First-principles data

At the r²SCAN+rVV10 level, MgO(100), starting from the clean surface, with 2.8 O per nm² each exchanged for 2 Cl (1.41 nm² cell) (remark: a rebuilt layer, which a real surface needn't reach) shows a number of cleaved back bonds in the supercell of 2.